Simulation summary

When BaSrHfNbO6 (F-43m) is calculated with HSE06 (remark: doubtful: it includes the strain energy of another functional's geometry), the formation enthalpy is -3.12 eV/atom.

We ran PBEsol on NbCd3 (Pm-3m) and found that its formation enthalpy is 0.10 eV/atom.

We ran HSE06 on ordered Ge0.2Si0.8C (Cm) and found that its formation enthalpy is 0.68 eV/atom.

When Sc4As3Te (Cmmm) is calculated with MACE-MPA-0 (machine-learned potential), the formation enthalpy is -1.34 eV/atom.

When Cd4SnSSe4 (R3m) is calculated with LDA, the formation enthalpy is -0.52 eV/atom.

We ran HSE06+D3(BJ) on Hf2ZrS4Se2 (Cm) and found that its formation enthalpy is -1.76 eV/atom.

We ran WC on Sc2CSb (P6_3/mmc) (remark: doubtful: it includes the strain energy of another functional's geometry) and found that its formation enthalpy is -0.86 eV/atom.

When CsRb3Cu2O4 (Amm2) is calculated with BEEF-vdW (remark: doubtful: it includes the strain energy of another functional's geometry), the formation enthalpy is -1.08 eV/atom.

We ran LDA on YGa3 (Pm-3m) and found that its formation enthalpy is -0.61 eV/atom.

We ran vdW-DF-C09 on Mg2Zn3Se4Te (Imm2) and found that its formation enthalpy is -0.78 eV/atom.

We ran LDA on In4Al2NAs5 (Pm) (remark: doubtful: it includes the strain energy of another functional's geometry) and found that its formation enthalpy is -0.25 eV/atom.

When A15 Nb3Pt (Pm-3n) is calculated with LDA, the formation enthalpy is -0.43 eV/atom.